{"formula": "vapor-phase conversion of TaF5 and TiCl4 into TaClF4 and TiCl3F by exchange of ligands", "xc": "PW6B95-D3(BJ)//ωB97X-D3(BJ)", "remark": "not checked against measurements", "ΔH of reaction at 298 K [kJ/mol]": 7.1}
{"formula": "Ta2N", "sg": "P-31m", "case": "Cu migration by the interstitial mechanism", "xc": "optB86b-vdW on r2SCAN geometries", "remark": "not checked against measurements", "E_m in the (001) plane [eV]": 1.78, "E_m (3D) [eV]": 3.17, "dissolution energy of Cu at the rate-limiting saddle point (reference: bulk copper) [eV]": 5.99}
{"formula": "a-In–Ga–Zn–O with cation ratio In:Ga:Zn = 10:1:1", "case": "In atom (bonded to 6 O; 3.62 Å from the defect) at interstitial H (charge -1; as a hydroxyl; nearest metals In at 2.6 Å, Ga at 2.7 Å, In at 2.7 Å, In at 3.1 Å and Zn at 3.2 Å)", "xc": "HSE06 on r2SCAN geometries", "remark": "such values missed their lab check, which had only other elements; a learned potential made the glass; metals trap two of the electrons, and in HSE06 such forms are almost never as stable as charge +1; includes a lasting rearrangement of the glass", "QCC C_Q for In-115 [MHz]": -104}
{"formula": "clean (100)-oriented TiN surface", "case": "reaction WF6 → WF5* + F* at a full inhibitor layer of bis(dimethylamino)dimethylsilane (bound by SiMe2(NMe2)2 → SiC4H12N* + C2H6N*; 1.1 per nm²), less one molecule per cell,, A = 1.78 nm² per cell", "xc": "r2SCAN+rVV10", "remark": "not checked against measurements; its electronic state is in doubt", "TS energy relative to separated reactants [eV]": -3.41, "surface reaction barrier starting from the adsorbed state [eV]": 0.58, "shift of the transition-state energy by the inhibitor, inhibited less uninhibited surface, each at its best site [eV]": -0.29, "reaction energy from the separated reactants to the adsorbed products [eV]": -5.09}